Simulation summary

Calculations on ScHfN (P-6m2) with MS1 yield a density of states within about 0.2 eV of the Fermi level of 0.374 states/eV per atom.
Calculations on Ag<sub>2</sub>MgGeTe<sub>4</sub> (#121) (same cell size and shape as K<sub>2</sub>MgGeTe<sub>4</sub>) with HSE06 yield a computed smallest direct gap of 0.750 eV.
Calculations on Zr<sub>4</sub>AlC<sub>2</sub>Sb (#187) with MACE-MPA-0 (machine-learned potential) yield an elastic constant C44 of 88.33 GPa, a Poisson's ratio (Hill average) of 0.278, a longitudinal speed of sound in a polycrystal of 6.306 km/s, a transverse speed of sound in a polycrystal of 3.497 km/s and an elastic Debye temperature of 446.3 K.
With vdW-DF3-opt2, we obtain for LaPt2Zn2 (P4/mmm) (remark: without LO-TO splitting) a top optical phonon of 229 cm-1.
With PBEsol, we obtain for WRuCoCu (#47) a volume of 12.5 Å³/atom.
Calculations on Hf<sub>2</sub>SnS<sub>2</sub>Se<sub>4</sub> (#156) with HSE06+D3(BJ) yield a computed band gap of 1.10 eV.
With r2SCAN+D4, we obtain for Rb<sub>3</sub>TeF (#221) a computed smallest direct gap of 2.828 eV.
Calculations on FrCs<sub>2</sub>I<sub>3</sub>F<sub>6</sub> (#12) with r2SCAN+D4 yield a mean electronic relative permittivity of 2.700 and a long-wavelength refractive index (mean over directions) of 1.643.
Calculations on copper(I) cyanide (#183) (same cell size and shape as AuCN) with r2SCAN+D3(BJ) yield a lowest optical phonon at the zone centre (negative if imaginary) of 229.8 cm⁻¹.
Calculations on Ca<sub>2</sub>C<sub>3</sub> (#58) with PBEsol yield a transverse speed of sound in a polycrystal of 2.341 km/s and an elastic Debye temperature of 309.5 K.
Calculations on ZnPd<sub>5</sub>As (#123) (same cell size and shape as MgPd<sub>5</sub>As) with SCAN yield a density of states within about 0.2 eV of the Fermi level of 0.409 states/eV per atom.
With r2SCAN+D3(BJ), we obtain for fluorite-type BaBr2 (Fm-3m) a highest zone-centre vibration of the computed cell of 122.5 cm⁻¹.
Calculations on Cd3ZnSe4 (I-42m) with PBEsol (remark: without LO-TO splitting) yield a top optical phonon of 206 cm-1.
With r2SCAN, we obtain for ordered AgAlS<sub>0.5</sub>Te<sub>1.5</sub> (#5) (P = 1.5 GPa) a volume of 27.3 Å³/atom.
Calculations on BaCaMg (#129) with r2SCAN yield a computed band gap of 0.00 eV.
With r2SCAN, we obtain for Ca<sub>2</sub>Ga<sub>2</sub>O<sub>5</sub> (#69) a mean electron mass of 0.34 m_e.